Simulation summary

At the PBEsol level, a Zn substitutional on Ag (Zn_Ag) in VAgSrO4 (space group P21/m, No. 11) (1 in every 4 substituted) shows a cell length a of 5.578 Å, a b-axis length of 6.092 Å, a cell length c of 6.682 Å, an average of the 4 shortest interatomic distances from the doping site of 2.005 Å and a change in average atomic volume of -2.016 %.
According to r2SCAN, a Cl substitutional on O (ClO) (site 2 of 8) in Hf4CaSr3O12 (space group Pm, No. 6) (1 in every 24 substituted) has a cell length a of 5.735 Å, a b-axis length of 8.360 Å, a cell length c of 5.766 Å, an average of the 2 shortest interatomic distances from the doping site of 2.475 Å and a change in average atomic volume of 2.952 %.